Computed values

crystal; space group; theory; result
KLiUSe3; Cmcm; r2SCAN+rVV10; "K 3p orbital occupancy per atom 6.0; centroid of the occupied K 3p PDOS (EF = 0) -14.27 eV; U 6d orbital occupancy per atom 2.4; U 5f orbital occupancy per atom 2.9; centroid of the occupied U 5f PDOS (EF = 0) -1.05 eV; Se 4p orbital occupancy per atom 4.7"
Cu3Pd3Ti2; R32; r2SCAN; "Ti 3d orbital occupancy per atom 2.9; centroid of the occupied Ti 3d PDOS (EF = 0) -2.04 eV; Pd 4d orbital occupancy per atom 9.3; centroid of the occupied Pd 4d PDOS (EF = 0) -3.41 eV; Cu 3d orbital occupancy per atom 9.7; centroid of the occupied Cu 3d PDOS (EF = 0) -2.92 eV"
YMg15; P-6m2; r2SCAN; "Y 4d orbital occupancy per atom 3.2; centroid of the occupied Y 4d PDOS (EF = 0) -1.13 eV"
Zn6AuCu3; P21/m; r2SCAN; "Cu 3d orbital occupancy per atom 9.8; centroid of the occupied Cu 3d PDOS (EF = 0) -3.33 eV; Au 5d orbital occupancy per atom 9.8; centroid of the occupied Au 5d PDOS (EF = 0) -5.30 eV; Zn 3d orbital occupancy per atom 10; centroid of the occupied Zn 3d PDOS (EF = 0) -7.83 eV"
C16H12F4N2O3S; P-1; r2SCAN+rVV10; "C 2p orbital occupancy per atom 2.6; VBM-referenced center of mass of the occupied C 2p partial DOS -5.00 eV; H 1s orbital occupancy per atom 0.6; VBM-referenced center of mass of the occupied H 1s partial DOS -6.00 eV; O 2p orbital occupancy per atom 4.7; VBM-referenced center of mass of the occupied O 2p partial DOS -3.26 eV"
MnZnCl4; P2/m; r2SCAN+U+rVV10; "Zn 3d orbital occupancy per atom 10; VBM-referenced center of mass of the occupied Zn 3d partial DOS -5.72 eV; Mn 3d orbital occupancy per atom 5.2; VBM-referenced center of mass of the occupied Mn 3d partial DOS -2.73 eV; Cl 3p orbital occupancy per atom 5.6; VBM-referenced center of mass of the occupied Cl 3p partial DOS -2.54 eV"
PtSiBi; R-3m; r2SCAN+rVV10; "Bi 6p orbital occupancy per atom 3.1; centroid of the occupied Bi 6p PDOS (EF = 0) -2.96 eV"
Sr2Rh4PtSn3; P-4m2; r2SCAN; "Rh 4d orbital occupancy per atom 8.6; centroid of the occupied Rh 4d PDOS (EF = 0) -2.29 eV; Pt 5d orbital occupancy per atom 9.1; centroid of the occupied Pt 5d PDOS (EF = 0) -3.07 eV; Sn 5s orbital occupancy per atom 1.5; centroid of the occupied Sn 5s PDOS (EF = 0) -7.83 eV"
TaIrBa2O6; Fm-3m; r2SCAN; "O 2p orbital occupancy per atom 5.0; VBM-referenced center of mass of the occupied O 2p partial DOS -4.20 eV"
Ag3SbI2Cl6; C2/m; r2SCAN+rVV10; "Ag 4d orbital occupancy per atom 9.9; VBM-referenced center of mass of the occupied Ag 4d partial DOS -2.54 eV; Sb 5s orbital occupancy per atom 1.3; VBM-referenced center of mass of the occupied Sb 5s partial DOS -10.72 eV; Sb 5p orbital occupancy per atom 2.2; I 5p orbital occupancy per atom 5.4"
Cu3Cr4S8; R3m; r2SCAN; "Cu 3d orbital occupancy per atom 9.6; centroid of the occupied Cu 3d PDOS (EF = 0) -2.28 eV; Cr 3d orbital occupancy per atom 4.7; centroid of the occupied Cr 3d PDOS (EF = 0) -2.48 eV; S 3p orbital occupancy per atom 4.7; centroid of the occupied S 3p PDOS (EF = 0) -3.66 eV"
NbZrMn2O8; Cmmm; r2SCAN+U; "O 2p orbital occupancy per atom 4.9; centroid of the occupied O 2p PDOS (EF = 0) -3.94 eV"
Sn3Pd12Ti; P4/mmm; r2SCAN; "Sn 5p orbital occupancy per atom 2.4; centroid of the occupied Sn 5p PDOS (EF = 0) -4.42 eV"
CuPdNiSb; F-43m; r2SCAN; "Ni 3d orbital occupancy per atom 9.0; centroid of the occupied Ni 3d PDOS (EF = 0) -1.68 eV; Pd 4d orbital occupancy per atom 9.4; centroid of the occupied Pd 4d PDOS (EF = 0) -3.84 eV; Cu 3d orbital occupancy per atom 9.8; centroid of the occupied Cu 3d PDOS (EF = 0) -2.84 eV"
ThCe2Ca3As6; C2/m; r2SCAN+rVV10; "Ce 5d orbital occupancy per atom 2.3; Ce 4f orbital occupancy per atom 1.0; VBM-referenced center of mass of the occupied Ce 4f partial DOS -0.53 eV; Th 6d orbital occupancy per atom 2.5; Th 5f orbital occupancy per atom 0.5; VBM-referenced center of mass of the occupied Th 5f partial DOS -0.83 eV"
Ce2CsSe6; Immm; r2SCAN+rVV10; "Cs 5p orbital occupancy per atom 6.0; centroid of the occupied Cs 5p PDOS (EF = 0) -8.90 eV; Ce 5d orbital occupancy per atom 2.0; Ce 4f orbital occupancy per atom 1.1; centroid of the occupied Ce 4f PDOS (EF = 0) -0.83 eV; Se 4p orbital occupancy per atom 4.4"
Sn3AgSr2; Fmmm; r2SCAN; "Ag 4d orbital occupancy per atom 9.8; centroid of the occupied Ag 4d PDOS (EF = 0) -5.30 eV; Sn 5s orbital occupancy per atom 1.5; centroid of the occupied Sn 5s PDOS (EF = 0) -7.73 eV; Sn 5p orbital occupancy per atom 3.4; centroid of the occupied Sn 5p PDOS (EF = 0) -2.44 eV"
V2Rb3Cl2F5; I4/mmm; r2SCAN+U; "Rb 4p orbital occupancy per atom 6.0; VBM-referenced center of mass of the occupied Rb 4p partial DOS -10.59 eV; V 3d orbital occupancy per atom 3.4; VBM-referenced center of mass of the occupied V 3d partial DOS -0.64 eV; Cl 3p orbital occupancy per atom 5.7; VBM-referenced center of mass of the occupied Cl 3p partial DOS -3.43 eV"
Ru3Sr6O14; P3; r2SCAN; "Ru 4d orbital occupancy per atom 5.6; VBM-referenced center of mass of the occupied Ru 4d partial DOS -5.35 eV; O 2p orbital occupancy per atom 5.0; VBM-referenced center of mass of the occupied O 2p partial DOS -3.78 eV"
Fe3K6Br14; P1; r2SCAN+U+rVV10; "K 3p orbital occupancy per atom 6.0; VBM-referenced center of mass of the occupied K 3p partial DOS -12.67 eV; Fe 3d orbital occupancy per atom 6.0; VBM-referenced center of mass of the occupied Fe 3d partial DOS -5.57 eV; Br 4p orbital occupancy per atom 5.6; VBM-referenced center of mass of the occupied Br 4p partial DOS -2.13 eV"
InPd2Tm2; P4/mbm; r2SCAN; "In 5p orbital occupancy per atom 2.3; centroid of the occupied In 5p PDOS (EF = 0) -2.34 eV"
C13H14Cl2CoN2; P21/m; r2SCAN+rVV10; "C 2p orbital occupancy per atom 2.8; VBM-referenced center of mass of the occupied C 2p partial DOS -5.50 eV; Cl 3p orbital occupancy per atom 5.7; VBM-referenced center of mass of the occupied Cl 3p partial DOS -2.28 eV"
AcI2F; R3m; r2SCAN+rVV10; "Ac 6d orbital occupancy per atom 1.4; VBM-referenced center of mass of the occupied Ac 6d partial DOS -3.16 eV; Ac 5f orbital occupancy per atom 0.5; VBM-referenced center of mass of the occupied Ac 5f partial DOS -2.83 eV; I 5p orbital occupancy per atom 5.2; VBM-referenced center of mass of the occupied I 5p partial DOS -1.04 eV"
Bi3O10As2; P-1; r2SCAN; "Bi 6s orbital occupancy per atom 1.8; VBM-referenced center of mass of the occupied Bi 6s partial DOS -7.82 eV; Bi 6p orbital occupancy per atom 1.2; VBM-referenced center of mass of the occupied Bi 6p partial DOS -3.58 eV; As 4s orbital occupancy per atom 0.5; VBM-referenced center of mass of the occupied As 4s partial DOS -8.45 eV"
C14H12MnN2O4S; P-1; r2SCAN+rVV10; "C 2p orbital occupancy per atom 2.6; VBM-referenced center of mass of the occupied C 2p partial DOS -6.16 eV; O 2p orbital occupancy per atom 4.8; VBM-referenced center of mass of the occupied O 2p partial DOS -4.40 eV; S 3p orbital occupancy per atom 3.9; VBM-referenced center of mass of the occupied S 3p partial DOS -3.10 eV"
Cu3Ni2La; P6/mmm; r2SCAN; "La 5d orbital occupancy per atom 2.5; centroid of the occupied La 5d PDOS (EF = 0) -2.94 eV; La 4f orbital occupancy per atom 0.2; centroid of the occupied La 4f PDOS (EF = 0) -2.02 eV; Ni 3d orbital occupancy per atom 8.9; centroid of the occupied Ni 3d PDOS (EF = 0) -1.58 eV"
LaPd6Te2; I4mm; r2SCAN; "Te 5s orbital occupancy per atom 1.8; centroid of the occupied Te 5s PDOS (EF = 0) -12.08 eV; Te 5p orbital occupancy per atom 4.1; centroid of the occupied Te 5p PDOS (EF = 0) -3.97 eV"
LaVON2; P1; r2SCAN; "O 2p orbital occupancy per atom 4.8; VBM-referenced center of mass of the occupied O 2p partial DOS -3.23 eV; N 2p orbital occupancy per atom 3.9; VBM-referenced center of mass of the occupied N 2p partial DOS -2.60 eV"
PaRhSr2O6; Fm-3m; r2SCAN; "O 2p orbital occupancy per atom 4.9; VBM-referenced center of mass of the occupied O 2p partial DOS -3.86 eV"
CaB4O7 (calcium tetraborate); Pmn21; r2SCAN; "B 2p orbital occupancy per atom 1.1; VBM-referenced center of mass of the occupied B 2p partial DOS -5.91 eV; O 2p orbital occupancy per atom 4.9; VBM-referenced center of mass of the occupied O 2p partial DOS -3.45 eV"
In2Zr8C3N3; P-3m1; r2SCAN; "C 2p orbital occupancy per atom 3.3; centroid of the occupied C 2p PDOS (EF = 0) -3.06 eV; N 2p orbital occupancy per atom 4.1; centroid of the occupied N 2p PDOS (EF = 0) -5.31 eV"
RbMgAcCl6; P-31c; r2SCAN+rVV10; "Rb 4p orbital occupancy per atom 6.0; VBM-referenced center of mass of the occupied Rb 4p partial DOS -8.00 eV; Ac 6d orbital occupancy per atom 1.5; Ac 5f orbital occupancy per atom 0.4; VBM-referenced center of mass of the occupied Ac 5f partial DOS -0.89 eV; Cl 3p orbital occupancy per atom 5.6"